{"formula": "GaIn2PtZr4", "sg": "I4mm, #107", "xc": "HSE03", "remark": "doubtful: it includes the strain energy of another functional's geometry", "energy per atom referenced to the I4/mmm atomic arrangement [meV atom⁻¹]": -0.836}
{"formula": "Ir7Sn", "sg": "Fm-3m, #225", "xc": "SG4", "isotropic shear modulus μ (Hill approximation) [GPa]": 198.0, "Young's modulus (Voigt–Reuss–Hill average) [GPa]": 498.8, "C11 [GPa]": 548.0, "C12 [GPa]": 244.3, "C44 [GPa]": 236.5, "ν_H": 0.259}
{"formula": "PtSe6SnV", "sg": "Cm, #8", "case": "alternating spin-up and spin-down (110) planes", "xc": "r2SCAN+D3(BJ)", "remark": "doubtful: it includes the strain energy of another functional's geometry", "ΔE with respect to the FM-initialized state [meV per V atom]": 38.05}
{"formula": "Ba3HfMn2O9", "sg": "P-3m1", "xc": "PBEsol+U", "largest local spin magnetic moment μ_spin [μB]": 2.854}